Simulation summary

- CoNiO4 (space group Amm2): LDA E_f -1.1 eV atom⁻¹
- Ti6GaPb (space group Pm-3): MACE-MPA-0 (machine-learned potential) E_f -0.2 eV atom⁻¹